{"formula": "orthorhombic Ga2Os", "sg": "Fddd", "case": "neutral Ga antisite on the Os site, Ga-rich limit, 36-atom supercell", "xc": "PET-OMAD-S (machine-learned potential)", "formation energy [eV]": 1.58}
{"formula": "monoclinic CaI4Sr", "sg": "P2/m", "xc": "HSE06+D3", "length of lattice vector a [Å]": 7.148, "lattice parameter b [Å]": 4.648, "length of lattice vector c [Å]": 8.082, "density [g cm⁻³]": 3.929, "average nearest-neighbour interatomic distance [Å]": 3.178, "lattice angle β of the conventional cell [°]": 90.16}